Compound & Symmetry & Method & Result \\
\hline
Ca₂AgTaO₆ & P2₁/m, No. 11 & r²SCAN & B/G ratio 2.22; v_l 5.54 km/s; v_t 2.94 km/s; average sound velocity 3.28 km/s; Debye temperature T_D 417 K; minimum lattice thermal conductivity 1.2 W m⁻¹ K⁻¹ \\
Rh₅Ir & Cmmm, No. 65 & r²SCAN & plasma frequency ω_p 8.59 eV; v_F,rms 5.85 ×10⁵ m/s; ρ_0 × λ 4.15 ×10⁻¹⁶ Ω m²; minimum plasma energy ħω_p 7.97 eV; maximum Drude plasma frequency 9.13 eV; electrical resistivity times electron mean free path (ρ·λ) for transport along the best axis 3.74 ×10⁻¹⁶ Ω m² \\
NaCaUBr6 & P-31c & r2SCAN+U & separation of the two highest valence bands in the VBM spin channel 0.00 eV; energy spacing ΔE between the α- and β-spin valence-band tops 2.27 eV \\
Na₂Mn₂O₃ & P4₃2₁2, No. 96 & r2SCAN+U & magnetic moment 0.0 μB per atom \\
Sr₄Mn₃Ge₃O₁₅ & P6₃/m, No. 176 & r2SCAN+U & spectral extent of optical hyperbolicity 0.01 eV; avg. Im ε_inter for λ from 800 to 2500 nm 0.47 \\
Eu₂SI₂ & R-3m, No. 166 & r2SCAN+rVV10 & magnetization 0.94 T \\
NaLa₂AlS₅ & Cmc2₁, No. 36 & r²SCAN & VB1–VB2 splitting 0.19 eV \\
Li₂CoI₄ & I-42m, No. 121 & r2SCAN+U+rVV10 & electron DOS effective mass 12 mₑ; N_c at 300 K 1e+21 cm⁻³; CB1–CB2 separation within the CBM spin channel 0.00 eV; effective mass of a hole (m*_h) 2.3 mₑ; m_dh* 2.7 mₑ; effective density of states for holes at T = 300 K 1.1e+20 cm⁻³ \\
Na₂PaBr₆ & P-31c, No. 163 & r2SCAN+rVV10 & Pa atomic magnetic moment μ(Pa) 0.97 μB \\
Sr₆Ni₂RuO₁₂ & C2/m, No. 12 & r2SCAN+U & magnetization 0.17 T; degree of spin polarisation at the Fermi energy 100 % \\
Ca₃Au₄Ga₄ & Immm, No. 71 & r²SCAN & Ca 3d partial density of states at the Fermi level per eV per Ca atom 0.37; Au 5d partial density of states at the Fermi level per eV per Au atom 0.096; Ga 4s partial density of states at the Fermi level per eV per Ga atom 0.042; Ga 4p partial density of states at the Fermi level per eV per Ga atom 0.60 \\
TaNi₁₂In₃ & P4/mmm, No. 123 & r²SCAN & mean net atomic charge of Ta from Bader analysis 1.35 e; mean net atomic charge of Ni from Bader analysis -0.25 e; mean net atomic charge of In from Bader analysis 0.54 e \\
Cs₃SbS₃ & P2₁3, No. 198 & HSE & theoretical lowest direct bandgap 3.60 eV; theoretical electronic band gap E_g with SOC included 3.49 eV; theoretical E_g^dir (with SOC) 3.56 eV \\
Y5GeS5 & C2/m & r²SCAN & DOS at E_F 0.19 per eV per atom \\
Y₃PdZn & Fmmm, No. 69 & r²SCAN & magnetic moment 0.0 μB per atom \\
RbCaMnI₅ & C2/c, No. 15 & r2SCAN+U+rVV10 & magnetic moment 0.0 μB per atom \\